Simulation summary

At the HSE06-D3(BJ)//r2SCAN+rVV10 level, the reaction O-GaMe2* + O → O-GaMe(CH2)* + OH (hydrogen abstraction by a radical; following O-H* + GaMe3 → O-GaMe2* + CH4; the grafted Ga is bonded to one O and one OH of the surface) on (101) surface of α-cristobalite SiO2 with 4.9 Q³ silanols per nm² (1.63 nm² cell) (remark: not checked against measurements; no other adsorption site was searched) shows an adsorption energy before reaction (negative if bound) of -0.20 eV.
At the HSE06-D3(BJ)//r2SCAN+rVV10 with a ωB97M-V cluster correction level, the etch step (*O)(*Si)(*SiH)SiH + HCl(g) → (*Si)(*SiH)SiHCl + *OH (HCl breaking the Si-O back bond; O inserted in one of its back bonds) on hydrogen-passivated Si(100)-2×1 surface with one hydrogen atom on each dimer atom (1.18 nm² cell) (remark: not checked against measurements) shows an adsorption energy before reaction (negative if bound) of -0.30 eV and a reaction energy (from the separated reactants to the product) of 0.51 eV.